When SnFeBa2O6 (Fm-3m, no. 225) is calculated with r2SCAN+U, the mean Bader atomic volume of barium is 20.8 Å3, the mean Bader atomic volume of iron is 7.1 Å3, the mean Bader atomic volume of tin is 9.7 Å3 and the mean Bader atomic volume of oxygen is 12.5 Å3. We ran r2SCAN+rVV10 on YGeBi (Cmcm) and found that its total DOS at the Fermi energy calculated with SOC is 0.32 per eV per atom. We ran DFT-r2SCAN on SrAc<sub>2</sub>H<sub>8</sub> (Immm) and found that its per-atom electron population of the occupied Ac(6d) states is 1.9, its centroid of the occupied Ac 6d PDOS (E<sub>VBM</sub> = 0) is -2.55 eV, its per-atom electron population of the occupied Ac(5f) states is 0.4, its centroid of the occupied Ac 5f PDOS (E<sub>VBM</sub> = 0) is -1.71 eV, its per-atom electron population of the occupied H(1s) states is 1.2 and its centroid of the occupied H 1s PDOS (E<sub>VBM</sub> = 0) is -2.28 eV. We ran DFT-r2SCAN on BiIn<sub>2</sub>TeO<sub>8</sub> (Cmmm) and found that its position of the reflectivity dip is 660 nm and its reflectivity at the dip is 13 %. We ran DFT-r2SCAN on YCu<sub>6</sub>In<sub>6</sub> (Immm) and found that its electronic DOS at the Fermi energy is 0.22 per eV per atom. When Hg<sub>3</sub>Te<sub>2</sub>S (Imm2) is calculated with r2SCAN+rVV10, the theoretical band gap with SOC is 0.05 eV. When Ba<sub>3</sub>Zr<sub>2</sub>TiO<sub>9</sub> (P-3m1) is calculated with DFT-r2SCAN, the pressure coefficient of the band gap dE_g/dP is 18.9 meV/GPa, the theoretical band-gap deformation potential dE_g/d ln V is -3.19 eV, the theoretical derivative of the smallest direct gap with respect to ln V is -3.53 eV and the incompressibility K is 168 GPa. When Na2Sr2NpO6 (C2/m) is calculated with r2SCAN+U, the volume is 17.0 Å³ per atom. We ran r2SCAN+rVV10 on As<sub>2</sub>SeS<sub>2</sub> (P2<sub>1</sub>/c) and found that its hole effective mass m<sub>h</sub>* at 5° from [001] is 0.48 m_e, its m<sub>h</sub>* along b is 1.1 m_e and its m<sub>h</sub> at 5° to the (100) plane normal is 1.4 m_e. We ran DFT-HSE06 on Bi<sub>2</sub>ZnO<sub>5</sub> (Pbca) and found that its theoretical minimum direct band gap is 1.40 eV, its theoretical band gap with SOC is 1.40 eV and its theoretical minimum vertical band gap in the presence of SOC is 1.40 eV. We ran DFT-r2SCAN on Sc<sub>2</sub>Cr<sub>4</sub>Al<sub>3</sub>C<sub>3</sub> (C2/c) and found that its electronic DOS at the Fermi energy is 0.30 per eV per atom. We ran DFT-HSE06 on LiTaOsSn (F-43m) and found that its theoretical bandgap is 1.21 eV. We ran DFT-r2SCAN on TiFeRhGe (F-43m) and found that its formation energy from the elements is -0.55 eV/atom. We ran DFT-r2SCAN on CrPd<sub>6</sub>Al (Cmmm) and found that its 11 component of the elastic stiffness tensor in Voigt notation is 212 GPa, its 12 component of the elastic stiffness tensor in Voigt notation is 149 GPa, its 13 component of the elastic stiffness tensor in Voigt notation is 160 GPa, its 22 component of the elastic stiffness tensor in Voigt notation is 216 GPa, its 23 component of the elastic stiffness tensor in Voigt notation is 143 GPa and its 33 component of the elastic stiffness tensor in Voigt notation is 213 GPa. We ran DFT-r2SCAN on Ba<sub>3</sub>Mg<sub>4</sub>Zn<sub>4</sub> (Immm) and found that its perceptual lightness L* is 88, its CIELAB red-green coordinate a* is -4, its b* coordinate in CIELAB colour space is 3 and its CIE 1976 a,b chroma is 5. When Mg<sub>2</sub>HfRh<sub>4</sub>Ga (P4/mmm) is calculated with DFT-r2SCAN, the shear modulus G is 85.7 GPa, the Young's modulus (Y) is 220 GPa, the ν is 0.29, the mass per unit volume is 9.91 g/cm3, the incompressibility K is 171 GPa and the universal elastic anisotropy index is 0.01. We ran DFT-r2SCAN on Li3CrU2S6 (P-1) and found that its m<sub>e</sub>* is 5.00 m_e. We ran DFT-r2SCAN on K<sub>3</sub>Ca<sub>2</sub>BiO<sub>6</sub> (C2/m) and found that its Ca-site V<sub>zz</sub> is 3.26 ×10²¹ V/m², its EFG asymmetry parameter η at the Ca site is 0.03, its magnitude of the Ca quadrupole coupling constant is 3.21 MHz, its position of the highest-frequency peak in the calcium NQR spectrum is 0.688 MHz, its Bi-site V<sub>zz</sub> is 6.25 ×10²¹ V/m² and its EFG asymmetry parameter η at the Bi site is 0.08. When Zr<sub>3</sub>NbFe<sub>8</sub> (R3m) is calculated with DFT-r2SCAN, the Nb-site V<sub>zz</sub> is -0.48 ×10²¹ V/m², the EFG asymmetry parameter η at the Nb site is 0.00, the magnitude of the Nb quadrupole coupling constant is 3.72 MHz and the position of the highest-frequency peak in the niobium NQR spectrum is 0.620 MHz. When MgCdS2 (R-3m) is calculated with r2SCAN shifted to the HSE06 gap, the index of refraction at 589 nm for light polarized perpendicular to the c-axis is 2.54 and the n (E ∥ c, λ = 589 nm) is 2.57. When Y<sub>12</sub>Co<sub>6</sub>Ni (Im-3) is calculated with DFT-r2SCAN, the μ<sub>0M</sub> is 0.006 T and the Fermi-level spin polarization is 52 %. When AgZn<sub>7</sub>Al<sub>4</sub> (P-3m1) is calculated with DFT-r2SCAN, the mean Bader atomic volume of silver is 17.0 Å3, the mean Bader atomic volume of zinc is 16.0 Å3 and the mean Bader atomic volume of aluminum is 13.3 Å3. We ran DFT-r2SCAN on Sr<sub>2</sub>Au<sub>3</sub>Zn (Fmmm) and found that its interband ε<sub>2</sub> at 0.5 eV is 34, its interband ε<sub>2</sub> at 0.75 eV is 14, its interband ε<sub>2</sub> at 1 eV is 8.1, its interband ε<sub>2</sub> at 1.25 eV is 6.6, its interband ε<sub>2</sub> at 1.5 eV is 13 and its interband ε<sub>2</sub> at 2 eV is 12. We ran r2SCAN + SOC on vacancy-ordered double perovskite Rb2TeCl6 (Fm-3m) and found that its valence-band spin splitting Δ<sub>v</sub> is 0.00 meV, its spin-splitting coefficient α<sub>VB</sub> is 0.00 eV Å, its energy separation of the spin-split conduction bands is 0.00 meV and its spin-splitting coefficient α<sub>CB</sub> is 0.00 eV Å.